hydroxyl-terminated bixbyite In2O3(111) with 3.4 bridging OH groups per square nanometer, band of the antisymmetric Hf-Cl stretch of Cl bonded to Hf (mixed with the antisymmetric In-O stretch of OH bonded to three In; the lower in wavenumber of 2 such; one mode per cell) at the reacting site after the step O-H* + HfCl4 → O-HfCl3* + HCl, simulation cell of 1.8 nm²; rev-vdW-DF2 (remark: such values missed their lab check in r2SCAN+rVV10; noisy force constants; the product may have lower forms; less sure, as it couples to atoms that were held); harmonic frequency: 292 cm^-1
α-cristobalite SiO2(101) with 4.9 single silanols per nm², band of the Si-O stretch of OH bonded to Si (mixed with the bend of OH bonded to Si; motion of the slab's own bonds; the higher in wavenumber of 2 such; one mode per cell) at the reacting site before the step O-SiMe3* + SiH(NMe2)3 → O-SiH(NMe2)2* + SiMe3(NMe2) (earlier: SiMe3(NMe2) binds at O-H and loses NMe2 as HNMe2), 1.6 nm² cell; PBEsol (remark: such values missed their lab check in r2SCAN+rVV10); harmonic frequency: 928 cm^-1
otherwise unpassivated Si(001)-2×1 surface, band of the Si-Cl stretch of Cl bonded to Si (one mode per cell) at the reacting site before the step Cl* + H* → HCl(g) (at the two atoms of one dimer (Si-Cl and Si-H)), simulation cell of 2.4 nm²; PBEsol; harmonic frequency: 509 cm^-1
ZnTe [F-43m], interstitial H, charge -1, C2v symmetry, local vibrational mode: the highest of 4, an asymmetric Zn-H-Zn stretch; r2SCAN; harmonic vibrational frequency: 1375 cm^-1; harmonic wavenumber for a supercell of 64 lattice sites with single-k-point sampling: 1402 cm^-1; harmonic vibrational frequency of the deuterated defect (H → D): 975 cm^-1
Mo(110) (clean), band of the bend of SiH bonded to four Mo (the lower in wavenumber of 2 such; one mode per cell) at the reacting site after the step SiH2Cl* → SiH2* + Cl* (earlier: SiH2Cl2 dissociates at its bond to Cl), simulation cell of 1.1 nm²; PBEsol (remark: such values missed their lab check in r2SCAN+rVV10; the product may have lower forms); harmonic frequency: 445 cm^-1
amorphous InGaZnO4 with 6.9 OH/nm², band of the bend of NH bonded to C and Si (mixed with the antisymmetric deformation of CH3 bonded to C; the higher in wavenumber of 2 such; one mode per cell) at the reacting site before the step O-SiH2(NHtBu)* + H2O → O-SiH2(OH)* + tBuNH2 (earlier: SiH2(NHtBu)2 binds at O-H and loses NHtBu as tBuNH2), simulation cell of 1.2 nm²; PBEsol (remark: such values missed their lab check in r2SCAN+rVV10; one small patch, and a learned potential made the glass); harmonic frequency: 1364 cm^-1
Ir(111) (clean), band of the C-H stretch of CH3 bonded to N (the higher in wavenumber of 2 such; 2 modes per cell) at the reacting site before the step SiMe3* → SiMe2* + Me* (earlier: SiMe3(NMe2) dissociates at its bond to NMe2), simulation cell of 1.0 nm²; PBEsol (remark: such values missed their lab check in r2SCAN+rVV10); harmonic vibrational frequency (intensity-weighted average): 2937 cm^-1
HfZrO4 [Pc], C on O's site next to Si on Hf's site, polar orthorhombic phase, Hf and Zr in alternate (001) planes, charge -2, at a 4-fold site of O, C1 symmetry, local vibrational mode: the 2nd highest of 3; PBEsol at r²SCAN's lattice (remark: its lab check passed, but had no case like this; the structure may be metastable in r2SCAN); harmonic vibrational frequency: 810 cm^-1
diamond-cubic Ge [Fd-3m, no. 227], silicon-fluorine pair (Si_Ge–F_i), at the measured lattice, charge +1, C1 symmetry, local vibrational mode: the 3rd highest of 4, an asymmetric Ge-Si-Ge stretch; PBEsol; harmonic wavenumber for a supercell of 64 lattice sites with single-k-point sampling: 394 cm^-1
amorphous HfO2 with 6.7 OH/nm², band of the O-H stretch of OH bonded to two Hf (2 modes per cell) at the reacting site before the step O-H* + MoO2Cl2 → O-MoO2Cl* + HCl, simulation cell of 1.2 nm²; PBEsol (remark: such values missed their lab check in r2SCAN+rVV10; one small patch, and a learned potential made the glass); harmonic vibrational frequency (intensity-weighted average): 3697 cm^-1
β-Si3N4(0001) with 6.0 OH and 6.0 NH per nm², band of the antisymmetric Si-N stretch of NH bonded to two Si (mixed with the bend of OH bonded to Si; one mode per cell) at the reacting site after the step O-H* + HfCl4 → O-HfCl3* + HCl, 1.5 nm² cell; HSE06-D3(BJ) (remark: such values missed their lab check in r2SCAN+rVV10; the product may have lower forms); harmonic frequency: 962 cm^-1
bare AlN(10-10), band of the symmetric Si-C stretch of CH3 bonded to Si (mixed with the antisymmetric Al-N stretch of N bonded to three Al and Si; the lower in wavenumber of 2 such; one mode per cell) at the reacting site after the step SiMe3(NMe2) → SiMe3* + NMe2*, simulation cell of 0.9 nm²; PBEsol (remark: the product may have lower forms); harmonic frequency: 631 cm^-1
wurtzite OZn [P63mc, no. 186], magnesium-lithium pair (Mg_Zn–Li_i), charge +1, Cs symmetry, local vibrational mode: the 2nd highest of 5; PBEsol at r²SCAN's lattice (remark: its lab check passed, but had no case like this; may lie within the host's longitudinal optical band); harmonic vibrational frequency: 574 cm^-1
wurtzite GaN [P63mc, no. 186], calcium-fluorine pair (Ca_Ga–F_N), charge +1, Cs symmetry, local vibrational mode: the only one, mainly a stretch of Ca-F, in a phonon gap; RPBE at r²SCAN's lattice (remark: its lab check passed, but had no case like this); harmonic vibrational frequency: 409 cm^-1
cubic GaP, magnesium-oxygen pair (Mg_Ga–O_P), charge 0, C3v symmetry, local vibrational mode: the 2nd highest of 2, 2-fold degenerate, in a phonon gap; HSE06 at r²SCAN's lattice (remark: its lab check passed, but had no case like this; the cell may be too small); harmonic wavenumber for a supercell of 64 lattice sites with single-k-point sampling: 287 cm^-1
cubic O3Y2, germanium-silicon pair (Ge_Y–Si_Y), charge -2, C1 symmetry, local vibrational mode: the 3rd highest of 3, mainly a stretch of O-Si; RPBE at r²SCAN's lattice (remark: its lab check passed, but had no case like this); harmonic vibrational frequency: 685 cm^-1
OH-terminated α-Al2O3(0001) with 15.3 bridging OH nm⁻², band of the antisymmetric N-C stretch of CH3 bonded to N (mixed with the bend of OH bonded to two Al; rock of CH3 bonded to N; one mode per cell) at the reacting site before the step O-H* + O-SiMe2(NMe2)* → (O)2SiMe2* + HNMe2 (earlier: SiMe2(NMe2)2 binds at O-H and loses NMe2 as HNMe2), simulation cell of 1.4 nm²; r²SCAN+rVV10 (remark: such values missed their lab check in r2SCAN+rVV10); harmonic frequency: 1199 cm^-1
bare Ru(0001), band of the bend of SiH bonded to three Ru (mixed with the antisymmetric stretch of H bonded to Ru and Si; the lower in wavenumber of 2 such; 2 modes per cell) at the reacting site before the step SiH3* → SiH2* + H* (earlier: SiH4 dissociates at its bond to H), 1.0 nm² cell; r²SCAN+rVV10 (remark: such values missed their lab check in r2SCAN+rVV10; other bonds also changed, which the equation doesn't show); harmonic vibrational frequency (intensity-weighted average): 523 cm^-1; harmonic frequency ω of the deuterated analog (D for H): 398 cm^-1
4H-CSi [P63mc, no. 186], scandium-fluorine pair (Sc_Si–F_i), 4H polytype, charge -2, Cs symmetry, local vibrational mode: the 3rd highest of 4, mostly of atoms other than the defect's F, in a phonon gap; r2SCAN (remark: its lab check passed, but had no case like this); harmonic vibrational frequency: 670 cm^-1
hexagonal La2O3(0001) hydroxylated to 10.0 OH groups per nm², band of the bend of OH bonded to two La and Mo (the lower in wavenumber of 2 such; one mode per cell) at the reacting site after the step O-H* + MoO2Cl2 → O-MoO2Cl* + HCl, simulation cell of 1.2 nm²; rev-vdW-DF2 (remark: such values missed their lab check in r2SCAN+rVV10; one of several forms of this termination; the product may have lower forms); harmonic frequency: 784 cm^-1
zinc-blende GaAs [F-43m], Mg on Ga's site next to O on As's site, charge 0, Cs symmetry, local vibrational mode: the 3rd highest of 4, shared by the defect's Mg and O; HSE06 at r²SCAN's lattice; harmonic wavenumber for a supercell of 64 lattice sites with single-k-point sampling: 335 cm^-1
alpha-quartz GeO2 [P3121, no. 152], phosphorus-yttrium pair (P_Ge–Y_Ge), charge 0, C1 symmetry, local vibrational mode: the 2nd highest of 9, mainly a stretch of O-P; r2SCAN (remark: its lab check passed, but had no case like this); harmonic vibrational frequency: 1079 cm^-1; harmonic wavenumber after ¹⁶O → ¹⁸O isotopic substitution of one oxygen atom 1.54 Å from the defect's phosphorus: 1043 cm^-1
Al(111) (clean), band of the C-C stretch of CH bonded to two C (mixed with the bend of CH bonded to two C; the highest in wavenumber of 4 such; one mode per cell) at the reacting site after the step RuCp2 → Ru(C5H5)* + C5H5*, simulation cell of 1.1 nm²; r²SCAN+rVV10 (remark: such values missed their lab check in r2SCAN+rVV10; the product may have lower forms); harmonic frequency: 1469 cm^-1; harmonic frequency ω of the deuterated analog (D for H): 1389 cm^-1
α-CaF2, oxygen-fluorine pair (O_F–F_i), charge 0, C3v symmetry, local vibrational mode: the only one found about its light atoms, mainly a stretch of F-O; r2SCAN (remark: the ground state's spin is unsure; the defect has a further local mode, which wasn't calculated); harmonic vibrational frequency: 889 cm^-1; ¹⁸O-labelled mode wavenumber in the harmonic approximation (label replacing the ¹⁶O of the defect): 862 cm^-1
molybdenite (MoS2) [P63/mmc, no. 194], fluorine-nitrogen pair (F_S–N_S), 2H polytype, at the measured lattice, charge 0, C3v symmetry, local vibrational mode: the 2nd highest of 3, 2-fold degenerate; HSE06; harmonic vibrational frequency: 615 cm^-1
cubic AsB, hydrogen at an interstitial site (H_i), charge -1, C3v symmetry, local vibrational mode: the 2nd highest of 4, a bend or wag of H across its bond to B, 2-fold degenerate; r2SCAN; harmonic vibrational frequency: 1193 cm^-1; harmonic wavenumber for a supercell of 64 lattice sites with single-k-point sampling: 1222 cm^-1; harmonic vibrational frequency of the deuterated defect (H → D): 858 cm^-1